Calculated properties

formula; space group; measured; method; remark; result
Mn2VS3; Pbcm; -; r²SCAN+rVV10; -; "largest atomic moment 4.20 μB; magnetisation 0.00 T; lead of parallel spins over the best other order -244 meV per magnetic atom"
Nb6Mn6BeSi5; P-62m; -; r²SCAN; -; "largest atomic moment 3.05 μB; magnetisation 0.00 T; size of the spin polarisation at Fermi level 0.00 %; lead of parallel spins over the best other order -20 meV per magnetic atom"
Sr2B; I4/mmm; -; r²SCAN; the magnetic order is undecided; "largest atomic moment 0.05 μB; magnetisation 0.01 T; size of the spin polarisation at Fermi level 22 %"
CuNiFeKrS4; C2/m; -; r²SCAN+rVV10; -; "largest atomic moment 3.26 μB; magnetisation 0.00 T; size of the spin polarisation at Fermi level 0.00 %"
Mn2FeIr; P3_121; -; r²SCAN; -; "largest atomic moment 3.64 μB; magnetisation 0.00 T; size of the spin polarisation at Fermi level 0.00 %; lead of parallel spins over the best other order -249 meV per magnetic atom"
Ba4CuN3; P2/m; -; r²SCAN; -; "largest atomic moment 0.23 μB; magnetisation 0.00 T; size of the spin polarisation at Fermi level 41 %; lead of parallel spins over the best other order -59 meV per magnetic atom"
NdNi2SbO6; P6_3/m; -; r²SCAN+U+rVV10; 4f moments left out; "largest atomic moment 1.68 μB; magnetisation 0.00 T; lead of parallel spins over the best other order -9 meV per magnetic atom"
BaZr4Si2; P4/mmm; -; r²SCAN; -; "largest atomic moment 0.43 μB; magnetisation 0.00 T; size of the spin polarisation at Fermi level 0.00 %; lead of parallel spins over the best other order -108 meV per magnetic atom"
CuTiSe2; Cm; -; r²SCAN; the magnetic order is undecided; "largest atomic moment 0.75 μB; magnetisation 0.00 T; size of the spin polarisation at Fermi level 0.00 %; lead of parallel spins over the best other order -1 meV per magnetic atom"
SnVO2; Pc; -; r²SCAN+U+rVV10; the magnetic order is undecided; "largest atomic moment 1.50 μB; magnetisation 0.00 T; size of the spin polarisation at Fermi level 0.00 %; lead of parallel spins over the best other order -5 meV per magnetic atom"
NiO; P6_3/mmc; NiO (Fm-3m): ordered moment 1.8 μB (for Ni, neutron diffraction); r²SCAN; -; "largest atomic moment 1.57 μB; magnetisation 0.00 T; lead of parallel spins over the best other order -156 meV per magnetic atom"
CaFeRuO4; Pmmn; -; r²SCAN+U; -; "largest atomic moment 3.86 μB; magnetisation 0.00 T; lead of parallel spins over the best other order -1 meV per magnetic atom"
MnCo2Si2; C2/m; -; r²SCAN; the magnetic order is undecided; "largest atomic moment 3.17 μB; magnetisation 0.68 T; size of the spin polarisation at Fermi level 34 %"
Ti2AsF; Pc; -; r²SCAN+rVV10; the magnetic order is undecided; "largest atomic moment 0.70 μB; magnetisation 0.07 T; size of the spin polarisation at Fermi level 1 %; lead of parallel spins over the best other order 0.0 meV per magnetic atom"
W2FeSn; I4/mmm; -; r²SCAN; the magnetic order is undecided; "largest atomic moment 2.43 μB; magnetisation 0.39 T; size of the spin polarisation at Fermi level 1 %; lead of parallel spins over the best other order 1 meV per magnetic atom"
Tl2NiGeO5; P1; -; r²SCAN+U; -; "largest atomic moment 1.68 μB; magnetisation 0.00 T; lead of parallel spins over the best other order -4 meV per magnetic atom"
Mn5Ir3; P-4m2; -; r²SCAN; -; "largest atomic moment 3.73 μB; magnetisation 0.35 T; size of the spin polarisation at Fermi level 19 %; lead of parallel spins over the best other order -427 meV per magnetic atom"
NiHf2O5; P-1; -; r²SCAN+U; -; "largest atomic moment 1.66 μB; magnetisation 0.00 T; lead of parallel spins over the best other order -63 meV per magnetic atom"
Fe2Co2B; P2_1/m; Fe2Co2B (amorphous): saturation magnetisation 1.499 T; r²SCAN; the magnetic order is undecided; "largest atomic moment 3.10 μB; magnetisation 1.86 T; size of the spin polarisation at Fermi level 25 %; lead of parallel spins over the best other order 0.0 meV per magnetic atom"
Ti3Mn3Ge2Si; P-62m; -; r²SCAN; -; "largest atomic moment 3.22 μB; magnetisation 0.67 T; size of the spin polarisation at Fermi level 45 %; lead of parallel spins over the best other order 94 meV per magnetic atom"
YFeAsO6; P-1; -; r²SCAN+U+rVV10; -; "largest atomic moment 3.85 μB; magnetisation 0.00 T; lead of parallel spins over the best other order -247 meV per magnetic atom"
Sc11ZrCo7B16; P6/mmm; -; r²SCAN; the magnetic order is undecided; "largest atomic moment 1.67 μB; magnetisation 0.28 T; size of the spin polarisation at Fermi level 12 %; lead of parallel spins over the best other order 0.0 meV per magnetic atom"
Ba3B2; I4/mmm; -; r²SCAN; the magnetic order is undecided; "largest atomic moment 0.19 μB; magnetisation 0.03 T; size of the spin polarisation at Fermi level 2 %"
Sr6Ti9ReO26; P-3m1; -; r²SCAN+U; -; "largest atomic moment 1.14 μB; magnetisation 0.00 T; size of the spin polarisation at Fermi level 0.00 %; lead of parallel spins over the best other order -131 meV per magnetic atom"